First-principles data

* amorphous SiO2 with 1.4 free OH per nm², etch step (*O)3Si(OH) + HF(g) + H2O(g) → (*O)3SiF + H2O(g) + H2O(g) (HF replacing OH, with H2O as the proton's relay), at the Si that starts bonded to O at 1.62, O at 1.63, O at 1.65 and O at 1.66 Å, whose 1.62 Å bond breaks, 1.45 nm² cell: HSE06-D3(BJ)//r²SCAN+rVV10 with a CCSD(T) cluster correction (remark: r2SCAN+rVV10 missed its lab check on barriers; one patch of a glass that a learned potential made; one site of one small amorphous model; the surface is metastable, as it has a lower form) barrier height ΔE‡ above the adsorbed pre-reaction complex 0.81 eV, transition state energy ETS referenced to the free reactants -0.34 eV, E(TS) − E(adsorbed products) 0.71 eV, maximum energy increase from any state to any later state along the reaction path, counting desorption 0.81 eV